Calculated properties

V$_{5}$Fe$_{4}$P$_{4}$ (I4/m) was studied in r2SCAN, where its plasma frequency equals 2.52 eV, its rms Fermi velocity equals 2.72 ×10⁵ m/s, its resistivity times mean free path equals 22.6 ×10⁻¹⁶ Ω m², its lowest plasma frequency equals 2.41 eV, its highest plasma frequency equals 2.71 eV and its resistivity times mean free path along best axis equals 18.9 ×10⁻¹⁶ Ω m².

Within r2SCAN, DyFeC$_{2}$ (Amm2) (remark: metallic, and in good metals electrons carry most of the heat) is found to have a bulk over shear modulus of 1.59, a longitudinal sound speed of 5.88 km/s, a transverse sound speed of 3.44 km/s, a mean sound speed of 3.82 km/s, a Debye temperature of 492 K and a minimum lattice thermal conductivity of 1.3 W/(m K).